Computed values

According to PBEsol+D3, Zn<sub>2</sub>SO (P-4m2) has an elastic Debye temperature of 359.5 K.
According to DFT-r2SCAN, PtNi<sub>2</sub>CuAl<sub>6</sub> (11-20) (P3m1) (4.1-Å-thick slab) (remark: doubtful) has a density of states within about 0.2 eV of the Fermi level of 0.528 states/eV per atom.
When bulk NaF (NaCl structure, Fm-3m) is measured, the band gap is 11.6 eV. At the HSE06@PBE level, rock-salt NaF (001) (11.3-Å-thick slab) shows a calculated smallest direct gap of 7.850 eV.
According to DFT-PBEsol, a neutral native Al interstitial in In<sub>2</sub>GaAlSb<sub>4</sub> (Pm) (32 atoms per supercell) has a largest shift of a host atom of 2.665 Å.
According to DFT-PBE, a neutral missing Ge atom in a sheet of GeI<sub>2</sub> (36 atoms per supercell) has a height between the outermost atoms of 3.501 Å, a mean outward shift of the defect site's first shell of neighbours of 0.061 Å and a largest shift of a host atom of 0.112 Å.
At the MACE-MPA-0 (machine-learned potential) level, NiAg (110) (Pm-3m) (8.5-Å-thick slab) shows a surface energy of 0.92 J/m².
At the DFT-PBEsol level, ScAg<sub>2</sub> (100) (I4/mmm) (8.9-Å-thick slab) (remark: doubtful: it includes the strain energy of another functional's geometry) shows a surface energy of 1.62 J/m².
As measured, ZnO (P63mc) has an electron affinity of 4.2 eV. According to HSE06@PBE, B3 ZnO (110) (4.8-Å-thick slab) has an electron affinity of 4.21 eV.
According to DFT-PBEsol, BeHgZnTe<sub>3</sub> (Cm) has a volume of 27.7 Å³ per atom.
According to DFT-PBEsol, LaRu<sub>2</sub>P<sub>2</sub> (101) (I4/mmm) (3.8-Å-thick slab) has a surface energy of 1.80 J/m².
At the LDA+U level, a 2D sheet of Sn<sub>3</sub>V<sub>2</sub>O<sub>8</sub> (C2) (3 ML) shows an ionization potential of 5.80 eV.
According to PW91, HfZr2Ni3Al3 (Amm2) has a density of states within about 0.4 eV of the Fermi level of 0.532 states/eV per atom.
According to r2SCAN+D3(BJ)-ATM, Mg<sub>3</sub>Zn<sub>2</sub>O<sub>5</sub> (110) (I4/mmm) (4.2-Å-thick slab) has an ionization potential of 5.14 eV.
According to DFT-PBE, CoCu<sub>2</sub> (001) (I4/mmm) (16.9-Å-thick slab) has a surface energy of 1.49 J/m².
At the DFT-PBE level, a neutral Tl-on-Cr antisite in Cr2Tl (I4/mmm) (27-atom cell) shows a density of states within about 0.4 eV of the Fermi level of 0.917 states/eV per atom.
At the rev-vdW-DF2 level, As replacing S (As_S) (next to 3 V) in ScVS2Se2 (P3m1) (substituted fraction x = 1/8) shows a density of states within about 0.4 eV of the Fermi level of 0.527 states/eV per atom.